At the r2SCAN level, the Si_Hf–F_O center in HZO [Pc] (polar orthorhombic phase, Hf and Zr in alternate (001) planes, charge +1, at a 3-fold site of O, C1 symmetry, atom: the defect's F, with 1 Hf and 1 Zr as neighbours) shows an Einstein frequency along the stiffest axis (all other atoms fixed) of 454 cm-1, an Einstein-oscillator wavenumber ν̃_E for one atom vibrating along its second-stiffest axis in an otherwise rigid lattice of 304 cm-1 and an Einstein wavenumber along the softest principal axis (all other atoms fixed) of 220 cm-1.
According to r2SCAN, Si on Hf's site next to a vacancy of O in HfO2 [Pca21] (charge 0, at a 3-fold site of O, C1 symmetry, atom: the defect's Si, with 3 O as neighbours) has an Einstein frequency along the stiffest axis (all other atoms fixed) of 453 cm-1, an Einstein-oscillator wavenumber ν̃_E for one atom vibrating along its second-stiffest axis in an otherwise rigid lattice of 388 cm-1 and an Einstein wavenumber along the softest principal axis (all other atoms fixed) of 305 cm-1.
At the r2SCAN level, the Si_Al–O_N center in aluminum nitride (charge 0, Cs symmetry, atom: the defect's Si, with 3 N as neighbours) shows an Einstein frequency along the stiffest axis (all other atoms fixed) of 454 cm-1, an Einstein-oscillator wavenumber ν̃_E for one atom vibrating along its second-stiffest axis in an otherwise rigid lattice of 423 cm-1 and an Einstein wavenumber along the softest principal axis (all other atoms fixed) of 375 cm-1.
At the r2SCAN level, the S_N–Ca_Ga center in gallium nitride (charge 0, C3v symmetry, atom: the defect's S, with 3 Ga and 1 Ca as neighbours) shows an Einstein frequency along the stiffest axis (all other atoms fixed) of 382 cm-1, an Einstein-oscillator wavenumber ν̃_E for one atom vibrating along its second-stiffest axis in an otherwise rigid lattice of 379 cm-1 and an Einstein wavenumber along the softest principal axis (all other atoms fixed) of 355 cm-1.
At the r2SCAN level, the F_O–Al_Y center in bixbyite yttrium oxide (charge 0, C1 symmetry, atom: the defect's F, with 3 Y and 1 O as neighbours) shows an Einstein frequency along the stiffest axis (all other atoms fixed) of 398 cm-1, an Einstein-oscillator wavenumber ν̃_E for one atom vibrating along its second-stiffest axis in an otherwise rigid lattice of 273 cm-1 and an Einstein wavenumber along the softest principal axis (all other atoms fixed) of 205 cm-1.
At the r2SCAN level, the Si_C–N_C center in cubic diamond (carbon) (charge 0, Cs symmetry, atom: the defect's N, with 2 C and 1 Si as neighbours) shows an Einstein frequency along the stiffest axis (all other atoms fixed) of 1079 cm-1, an Einstein-oscillator wavenumber ν̃_E for one atom vibrating along its second-stiffest axis in an otherwise rigid lattice of 949 cm-1 and an Einstein wavenumber along the softest principal axis (all other atoms fixed) of 686 cm-1.
According to r2SCAN, the V_Ga–O_P center in gallium phosphide (charge 0, C3v symmetry, atom: the defect's O, with 3 Ga as neighbours) has an Einstein frequency along the stiffest axis (all other atoms fixed) of 425 cm-1, an Einstein-oscillator wavenumber ν̃_E for one atom vibrating along its second-stiffest axis in an otherwise rigid lattice of 424 cm-1 and an Einstein wavenumber along the softest principal axis (all other atoms fixed) of 269 cm-1.
According to r2SCAN, a vacancy of P next to interstitial H in zinc-blende InP [F-43m] (charge +2, C3v symmetry, atom: the defect's H, with 1 In as neighbours) has an Einstein frequency along the stiffest axis (all other atoms fixed) of 1349 cm-1, an Einstein-oscillator wavenumber ν̃_E for one atom vibrating along its second-stiffest axis in an otherwise rigid lattice of 439 cm-1 and an Einstein wavenumber along the softest principal axis (all other atoms fixed) of 427 cm-1.
At the r2SCAN level, a vacancy of Sr next to interstitial H in tetragonal SrTiO3 [I4/mcm] (charge -1, Cs symmetry, atom: the defect's H, with 1 O as neighbours) (remark: the perfect host has unstable modes in r2SCAN) shows an Einstein frequency along the stiffest axis (all other atoms fixed) of 3609 cm-1, an Einstein-oscillator wavenumber ν̃_E for one atom vibrating along its second-stiffest axis in an otherwise rigid lattice of 847 cm-1 and an Einstein wavenumber along the softest principal axis (all other atoms fixed) of 552 cm-1.
According to RPBE at r2SCAN's lattice, the Si_Zr–Cl_O center in monoclinic zirconia [P2₁/c] (charge +1, at a 3-fold site of O, C1 symmetry, atom: the defect's Si, with 5 O and 1 Cl as neighbours) has an Einstein frequency along the stiffest axis (all other atoms fixed) of 515 cm-1.
At the r2SCAN level, the Hᵢ–O_N center in h-boron nitride (at the measured lattice, charge +1, Cs symmetry, atom: the defect's O, with 3 B as neighbours) shows an Einstein frequency along the stiffest axis (all other atoms fixed) of 816 cm-1, an Einstein-oscillator wavenumber ν̃_E for one atom vibrating along its second-stiffest axis in an otherwise rigid lattice of 751 cm-1 and an Einstein wavenumber along the softest principal axis (all other atoms fixed) of 375 cm-1.
At the r2SCAN level, the Hᵢ–Ag_Cd center in cadmium telluride (charge 0, C3v symmetry, atom: the defect's H, with 1 Te and 1 Ag as neighbours) shows an Einstein frequency along the stiffest axis (all other atoms fixed) of 1739 cm-1, an Einstein-oscillator wavenumber ν̃_E for one atom vibrating along its second-stiffest axis in an otherwise rigid lattice of 398 cm-1 and an Einstein wavenumber along the softest principal axis (all other atoms fixed) of 384 cm-1.
At the HSE06 at r2SCAN's lattice level, the F_O–Al_Sc center in cubic scandium oxide (charge +1, C1 symmetry, atom: the defect's Al, with 5 O and 1 F as neighbours) shows an Einstein frequency along the stiffest axis (all other atoms fixed) of 423 cm-1.
At the r2SCAN level, the V_Al–O_As center in aluminum arsenide (charge -2, C3v symmetry, atom: the defect's O, with 3 Al as neighbours) shows an Einstein frequency along the stiffest axis (all other atoms fixed) of 421 cm-1, an Einstein-oscillator wavenumber ν̃_E for one atom vibrating along its second-stiffest axis in an otherwise rigid lattice of 420 cm-1 and an Einstein wavenumber along the softest principal axis (all other atoms fixed) of 317 cm-1.
At the r2SCAN level, interstitial F in diamond-cubic Ge [Fd-3m] (at the measured lattice, charge -1, Td symmetry, atom: the defect's F, with 10 Ge as neighbours) (remark: the cell may be too small; may depend on the cell's size and k-points) shows an Einstein frequency along the stiffest axis (all other atoms fixed) of 196 cm-1, an Einstein-oscillator wavenumber ν̃_E for one atom vibrating along its second-stiffest axis in an otherwise rigid lattice of 196 cm-1 and an Einstein wavenumber along the softest principal axis (all other atoms fixed) of 196 cm-1.
According to r2SCAN, the Hᵢ–B_Si center in 3C-silicon carbide (3C polytype, charge 0, C3v symmetry, atom: the defect's H, with 1 C as neighbours) has an Einstein frequency along the stiffest axis (all other atoms fixed) of 2998 cm-1, an Einstein-oscillator wavenumber ν̃_E for one atom vibrating along its second-stiffest axis in an otherwise rigid lattice of 603 cm-1 and an Einstein wavenumber along the softest principal axis (all other atoms fixed) of 602 cm-1.
According to r2SCAN, S on O's site in β-Ga2O3 [C2/m] (charge +2, at a 3-fold site of O, C1 symmetry, atom: the defect's S, with 1 O and 3 Ga as neighbours) has an Einstein frequency along the stiffest axis (all other atoms fixed) of 454 cm-1, an Einstein-oscillator wavenumber ν̃_E for one atom vibrating along its second-stiffest axis in an otherwise rigid lattice of 413 cm-1 and an Einstein wavenumber along the softest principal axis (all other atoms fixed) of 297 cm-1.
At the r2SCAN level, the Mg_Al–C_O center in alpha-alumina [R3̄c] (charge 0, C1 symmetry, atom: the defect's C, with 1 O and 3 Al as neighbours) shows an Einstein frequency along the stiffest axis (all other atoms fixed) of 852 cm-1, an Einstein-oscillator wavenumber ν̃_E for one atom vibrating along its second-stiffest axis in an otherwise rigid lattice of 588 cm-1 and an Einstein wavenumber along the softest principal axis (all other atoms fixed) of 513 cm-1.
According to r2SCAN, the Ti_Hf–F_O center in zircon-type hafnium silicate (charge -1, Cs symmetry, atom: the defect's F, with 1 Si and 1 Hf as neighbours) has an Einstein frequency along the stiffest axis (all other atoms fixed) of 627 cm-1, an Einstein-oscillator wavenumber ν̃_E for one atom vibrating along its second-stiffest axis in an otherwise rigid lattice of 287 cm-1 and an Einstein wavenumber along the softest principal axis (all other atoms fixed) of 209 cm-1.
According to r2SCAN, Na on Zn's site next to Si on Zn's site in wurtzite ZnO [P63mc] (charge +1, C1 symmetry, atom: the defect's Si, with 4 O as neighbours) has an Einstein frequency along the stiffest axis (all other atoms fixed) of 653 cm-1, an Einstein-oscillator wavenumber ν̃_E for one atom vibrating along its second-stiffest axis in an otherwise rigid lattice of 610 cm-1 and an Einstein wavenumber along the softest principal axis (all other atoms fixed) of 604 cm-1.
At the r2SCAN level, the Te_Si–S_Si center in silicon (charge 0, C3v symmetry, atom: the defect's S, with 3 Si as neighbours) (remark: a nearby empty level may soften the modes too much) shows an Einstein frequency along the stiffest axis (all other atoms fixed) of 271 cm-1, an Einstein-oscillator wavenumber ν̃_E for one atom vibrating along its second-stiffest axis in an otherwise rigid lattice of 268 cm-1, an Einstein wavenumber along the softest principal axis (all other atoms fixed) of 181 cm-1 and a highest single-atom vibrational wavenumber in a 64-site cell with one k-point and all other atoms frozen of 269 cm-1.
According to r2SCAN, the Zn_Ga–Si_Ga center in gallium arsenide (charge 0, Cs symmetry, atom: the defect's Si, with 4 As as neighbours) has an Einstein frequency along the stiffest axis (all other atoms fixed) of 351 cm-1, an Einstein-oscillator wavenumber ν̃_E for one atom vibrating along its second-stiffest axis in an otherwise rigid lattice of 340 cm-1 and an Einstein wavenumber along the softest principal axis (all other atoms fixed) of 337 cm-1.
At the HSE06 at r2SCAN's lattice level, interstitial Na in α-quartz SiO2 [P3221] (charge +1, C1 but nearly C2 symmetry, atom: the defect's Na, with 6 O as neighbours) shows an Einstein frequency along the stiffest axis (all other atoms fixed) of 394 cm-1.
At the r2SCAN level, the N_O–Mg_Al center in rhombohedral lanthanum aluminate [R3̄c] (charge +2, C1 symmetry, atom: the defect's N, with 2 O, 1 Al and 2 La as neighbours) shows an Einstein frequency along the stiffest axis (all other atoms fixed) of 727 cm-1, an Einstein-oscillator wavenumber ν̃_E for one atom vibrating along its second-stiffest axis in an otherwise rigid lattice of 634 cm-1 and an Einstein wavenumber along the softest principal axis (all other atoms fixed) of 526 cm-1.
According to r2SCAN, Si on Sb's site in zinc-blende GaSb [F-43m] (charge -1, Td symmetry, atom: the defect's Si, with 4 Ga as neighbours) has an Einstein frequency along the stiffest axis (all other atoms fixed) of 322 cm-1, an Einstein-oscillator wavenumber ν̃_E for one atom vibrating along its second-stiffest axis in an otherwise rigid lattice of 321 cm-1 and an Einstein wavenumber along the softest principal axis (all other atoms fixed) of 321 cm-1.